{"formula": "Al(CH3CH(CH3)O)I2 adsorbed on Al-terminated Al3Ti(110)", "xc": "rev-vdW-DF2", "ΔE_ZPE,ads [eV]": 0.01, "net QTAIM charge on the adsorbate [e]": -1.17, "ΔΦ upon adsorption (1 adsorbate per 1.4 nm²) [eV]": -0.02, "highest unscaled harmonic adsorbate frequency ω_max [cm-1]": 3022}
{"formula": "SiO adsorbed on W(110)", "xc": "rev-vdW-DF2", "ΔE_ZPE,ads [eV]": 0.04, "net QTAIM charge on the adsorbate [e]": -0.81, "ΔΦ upon adsorption (1 adsorbate per 1.14 nm²) [eV]": 0.00, "highest unscaled harmonic adsorbate frequency ω_max [cm-1]": 566}
{"formula": "adsorbed Al(CH3)2F on Al/Rh-terminated RhAl(110)", "xc": "rev-vdW-DF2", "ΔE_ZPE,ads [eV]": 0.03, "net QTAIM charge on the adsorbate [e]": 0.10, "ΔΦ upon adsorption (1 adsorbate per 1.01 nm²) [eV]": -0.22, "highest unscaled harmonic adsorbate frequency ω_max [cm-1]": 3014}
{"formula": "SiH3CH3(ads) on TiSi2(021) (C49 structure, Si termination, a < c < b)", "xc": "rev-vdW-DF2", "ΔE_ZPE,ads [eV]": 0.02, "net QTAIM charge on the adsorbate [e]": -0.04, "ΔΦ upon adsorption (1 adsorbate per 1.36 nm²) [eV]": -0.40, "highest unscaled harmonic adsorbate frequency ω_max [cm-1]": 3029}
{"formula": "CH3CH2CHCH2/Ru(10-15)", "xc": "rev-vdW-DF2", "ΔE_ZPE,ads [eV]": -0.03, "net QTAIM charge on the adsorbate [e]": -0.23, "ΔΦ upon adsorption (1 adsorbate per 1.35 nm²) [eV]": -0.56, "highest unscaled harmonic adsorbate frequency ω_max [cm-1]": 3040}
{"formula": "SiF4 adsorbed on Si-terminated NbSi2(10-12)", "xc": "rev-vdW-DF2", "ΔE_ZPE,ads [eV]": 0.02, "net QTAIM charge on the adsorbate [e]": -0.06, "ΔΦ upon adsorption (1 adsorbate per 1.53 nm²) [eV]": -0.03, "highest unscaled harmonic adsorbate frequency ω_max [cm-1]": 982}
{"formula": "TaCp(CO)4 adsorbed on Si-terminated TaSi2(10-12)", "xc": "rev-vdW-DF2", "remark": "the surface itself rearranges", "ΔE_ZPE,ads [eV]": -0.04, "net QTAIM charge on the adsorbate [e]": -1.56, "ΔΦ upon adsorption (1 adsorbate per 2.04 nm²) [eV]": -0.53, "highest unscaled harmonic adsorbate frequency ω_max [cm-1]": 3161}
{"formula": "CH2CHI/Ir(111)", "xc": "rev-vdW-DF2", "remark": "some starts fell apart, so it may be short-lived", "ΔE_ZPE,ads [eV]": 0.04, "net QTAIM charge on the adsorbate [e]": 0.12, "ΔΦ upon adsorption (1 adsorbate per 1.03 nm²) [eV]": -1.03, "highest unscaled harmonic adsorbate frequency ω_max [cm-1]": 3078}